Formula; Space group; System; Theory; Result
A15 Cr3Pt; -; Mn(Pt) defect, 1 of 8 replaced; r2SCAN; N(E) within ~0.4 eV of EF 1.251 states/eV per atom
Ga5Al2P5As2; Cm, monoclinic; -; r2SCAN; "unit-cell edge length a 12.94 Å; lattice constant b 3.903 Å; unit cell dimension c 11.70 Å"